{"formula": "EuIn2", "sg": "P63/mmc", "xc": "DFT (r2SCAN)", "density ρ [g/cm³]": 7.50, "formation energy with respect to competing phases [meV atom⁻¹]": -67, "energy of cohesion [eV per atom]": 2.97, "total DOS at the Fermi energy [per eV per atom]": 0.16}
{"formula": "cubic antiperovskite Mn3InN", "xc": "DFT (r2SCAN)", "density ρ [g/cm³]": 7.07, "formation energy with respect to competing phases [meV atom⁻¹]": -21, "energy of cohesion [eV per atom]": 3.71, "total DOS at the Fermi energy [per eV per atom]": 0.52}
{"formula": "pyrochlore Tb2Zr2O7", "xc": "hybrid DFT (HSE06)", "density ρ [g/cm³]": 7.04, "formation energy with respect to competing phases [meV atom⁻¹]": 37}
{"formula": "LuPdGa2", "sg": "Cmcm", "xc": "r2SCAN+rVV10", "density ρ [g/cm³]": 10.04, "formation energy with respect to competing phases [meV atom⁻¹]": -32, "energy of cohesion [eV per atom]": 4.61, "total DOS at the Fermi energy [per eV per atom]": 0.34}
{"formula": "Cu5Au4Al", "sg": "P-1, #2", "xc": "r2SCAN+rVV10", "density ρ [g/cm³]": 13.40, "formation energy with respect to competing phases [meV atom⁻¹]": 10, "energy of cohesion [eV per atom]": 4.09, "total DOS at the Fermi energy [per eV per atom]": 0.28}
{"formula": "Sm2Pd4Ga3", "sg": "C2/m, #12", "xc": "DFT (r2SCAN)", "density ρ [g/cm³]": 9.10, "formation energy with respect to competing phases [meV atom⁻¹]": 144, "total DOS at the Fermi energy [per eV per atom]": 0.62}
{"formula": "Cd7In5", "sg": "C2/m", "xc": "DFT (r2SCAN)", "density ρ [g/cm³]": 7.66, "energy of cohesion [eV per atom]": 1.59, "total DOS at the Fermi energy [per eV per atom]": 0.35}
{"formula": "LiZn3Ga", "sg": "Cmcm, #63", "xc": "r2SCAN+rVV10", "density ρ [g/cm³]": 6.15, "formation energy with respect to competing phases [meV atom⁻¹]": 38, "energy of cohesion [eV per atom]": 2.07, "total DOS at the Fermi energy [per eV per atom]": 0.15}
{"formula": "Mn3Pt7", "sg": "C2/m, #12", "xc": "DFT (r2SCAN)", "density ρ [g/cm³]": 17.00, "formation energy with respect to competing phases [meV atom⁻¹]": 21, "energy of cohesion [eV per atom]": 5.49, "total DOS at the Fermi energy [per eV per atom]": 0.66}
{"formula": "LuB4", "sg": "P4/mbm, #127", "measured": "density = 7.52 g/cm³ (tetragonal)", "xc": "r2SCAN+rVV10", "density ρ [g/cm³]": 7.47, "formation energy with respect to competing phases [meV atom⁻¹]": -88, "energy of cohesion [eV per atom]": 6.57, "total DOS at the Fermi energy [per eV per atom]": 0.09}
{"formula": "Th5Sn3", "sg": "P63/mcm, #193", "xc": "r2SCAN+rVV10", "density ρ [g/cm³]": 10.19, "formation energy with respect to competing phases [meV atom⁻¹]": 14, "energy of cohesion [eV per atom]": 5.84, "total DOS at the Fermi energy [per eV per atom]": 0.53}
{"formula": "B2 RuSi", "case": "without spin polarization", "measured": "RuSi (β, B2, Pm-3m): density = 8.5 g/cm³", "xc": "DFT (r2SCAN)", "density ρ [g/cm³]": 8.67, "energy of cohesion [eV per atom]": 6.13, "total DOS at the Fermi energy [per eV per atom]": 0.12}